Simulation summary

BAlPSb (P3m1) by LAK (remark: doubtful: it includes the strain energy of another functional's geometry) → E_form -0.14 eV per atom
NiRu2Ga3 (P-3m1) by DFT (PBE) (remark: doubtful: it includes the strain energy of another functional's geometry) → E_form -0.33 eV per atom